## TiMoSi2 [Immm]
PBEsol results
ν$_H$: 0.308
isotropic aggregate V$_P$: 6.906 km s⁻¹
transverse wave speed c$_T$ in a polycrystalline solid: 3.636 km s⁻¹
Debye temperature (elastic): 501.2 K

## cubic MgZrF$_6$
PBEsol results
ν$_H$: 0.296
isotropic aggregate V$_P$: 6.589 km s⁻¹
transverse wave speed c$_T$ in a polycrystalline solid: 3.547 km s⁻¹
Debye temperature (elastic): 469.2 K